W-site Re in Ti3WAl2 (space group #123) (1 in 4) was studied in hybrid DFT (HSE06), where its electronic density of states near the Fermi level (within about 0.4 eV) equals 0.428 states/eV per atom.
Within DFT (r2SCAN), a neutral Ga vacancy in GaAl3PSb3 (space group R3m) (32-atom cell) is found to have an electronic density of states near the Fermi level (within about 0.4 eV) of 0.271 states/eV per atom.
A neutral Ni-site vacancy (6-fold site) in CeNiZn (space group #189) (27-atom cell) was studied in DFT (PBEsol), where its electronic density of states near the Fermi level (within about 0.4 eV) equals 2.332 states/eV per atom.
Nb-site Cr (site 2 of 2) in Nb2Mo2S3Se5 (space group #156) (1 in 6) was studied in r2SCAN+rVV10, where its electronic density of states near the Fermi level (within about 0.4 eV) equals 0.315 states/eV per atom, its DOS spin polarization near EF equals -23.70 %, its total spin magnetic moment of the cell equals 2.007 Bohr magnetons and its maximum site-projected spin moment equals 2.426 Bohr magnetons.
A neutral H interstitial in Hf6CN (space group P-31c) (32-atom cell) was studied in rev-vdW-DF2, where its electronic density of states near the Fermi level (within about 0.4 eV) equals 0.699 states/eV per atom.
Within r2SCAN+rVV10, a substitutional Mn atom (11-fold site) in omega-phase titanium (1 in 36) is found to have an electronic density of states near the Fermi level (within about 0.4 eV) of 1.046 states/eV per atom.
Ag-site Hf in Ti2Ag (space group #139) (1 in 9) was studied in HISS, where its electronic density of states near the Fermi level (within about 0.4 eV) equals 0.470 states/eV per atom.
A neutral Ge vacancy in Al5Ge (space group Cmmm) (36-atom cell) was studied in DFT (r2SCAN), where its electronic density of states near the Fermi level (within about 0.4 eV) equals 0.393 states/eV per atom.
A neutral Zr-site vacancy (site 1 of 3) in Zr5S8 (space group #12) (26-atom cell) was studied in DFT (r2SCAN), where its electronic density of states near the Fermi level (within about 0.4 eV) equals 0.345 states/eV per atom.
A neutral Co-site vacancy (4-fold site) in Co9B2Si4 (space group #121) (30-atom cell) was studied in DFT (r2SCAN), where its electronic density of states near the Fermi level (within about 0.4 eV) equals 0.518 states/eV per atom, its DOS spin polarization near EF equals -24.51 %, its total spin magnetic moment of the cell equals 11.93 Bohr magnetons and its maximum site-projected spin moment equals 1.060 Bohr magnetons.
A neutral Ge-site vacancy in TiSiGe (space group #43) (36-atom cell) was studied in DFT (PBEsol), where its electronic density of states near the Fermi level (within about 0.4 eV) equals 0.465 states/eV per atom.
Au6Sn2Bi (space group #15) was studied in DFT (PBEsol), where its electronic density of states near the Fermi level (within about 0.4 eV) equals 0.353 states/eV per atom.
Within DFT (r2SCAN), a neutral Pt vacancy (site 4 of 7) in Ru5Pt7 (space group Cm) (36-atom cell) is found to have an electronic density of states near the Fermi level (within about 0.4 eV) of 1.002 states/eV per atom.
Hf6NbSn2 (space group #157) was studied in DFT (r2SCAN), where its electronic density of states near the Fermi level (within about 0.4 eV) equals 0.666 states/eV per atom.
A neutral Pt-site vacancy in Pt3In (space group #194) (24-atom cell) was studied in DFT (r2SCAN), where its electronic density of states near the Fermi level (within about 0.4 eV) equals 0.666 states/eV per atom.
Within MS-B86bl, HfWTi2O8 (space group #115) is found to have an electronic density of states near the Fermi level (within about 0.4 eV) of 0.228 states/eV per atom.
Ga-site Cd (next to 2 Ga and 1 Zn) in Y3Zn2Ga4 (space group #12) (1 in 12) was studied in DFT (PBEsol), where its electronic density of states near the Fermi level (within about 0.4 eV) equals 0.519 states/eV per atom.
Within MS-PBEl, W substituting for Zr (site 1 of 2) in ScHfZr6 (space group P-6m2) (1 in 18) is found to have an electronic density of states near the Fermi level (within about 0.4 eV) of 0.987 states/eV per atom.
Within hybrid DFT (HSE06), Si-site Sn in A15 Nb3Si (1 in 8) is found to have an electronic density of states near the Fermi level (within about 0.4 eV) of 0.852 states/eV per atom.
Neutral H in an interstitial position in Zr6B2CS3 (space group #2) (36-atom cell) was studied in hybrid DFT (HSE06), where its electronic density of states near the Fermi level (within about 0.4 eV) equals 0.259 states/eV per atom.
A neutral Fe-on-Co antisite in FeCoNi2 (space group P4/mmm) (32-atom cell) was studied in DFT (PBEsol), where its electronic density of states near the Fermi level (within about 0.4 eV) equals 0.832 states/eV per atom, its DOS spin polarization near EF equals -43.06 %, its total spin magnetic moment of the cell equals 45.23 Bohr magnetons and its maximum site-projected spin moment equals 2.727 Bohr magnetons.
Within DFT (r2SCAN), Sc-site La in ScRuNiZn (space group #216) (1 in 8) is found to have an electronic density of states near the Fermi level (within about 0.4 eV) of 0.568 states/eV per atom.
Within DFT (r2SCAN), Sn-site Sb in PtPd9Sn2 (space group #123) (1 in 8) is found to have an electronic density of states near the Fermi level (within about 0.4 eV) of 0.839 states/eV per atom.
Within hybrid DFT (HSE06), Ru substituting for Mo in MoP (space group P-6m2) (1 in 27) is found to have an electronic density of states near the Fermi level (within about 0.4 eV) of 0.296 states/eV per atom.